Mo(Sn) Σ3 (111)/[1-10] symmetric tilt grain boundary, bcc Mo host with Sn at the boundary (one solute atom per 0.69 nm²) was studied in RPBE (remark: the same calculation in r2SCAN missed its lab check), where its E$_{seg}$,min (from a bulk Mo substitutional site, negative if bound) equals -1.04 eV.